Simulation summary

According to r2SCAN, amorphous Fe56B25Zr19 alloy (remark: a learned potential made the glass; the density missed its lab check) has a mean coordination by solid-angle shells of 11.752 and a mean bond length by solid-angle shells of 2.574 Å.
At the r2SCAN level, amorphous Co60B26Y14 (remark: a learned potential made the glass; the density missed its lab check) shows a mean coordination by solid-angle shells of 11.320 and a mean bond length by solid-angle shells of 2.513 Å.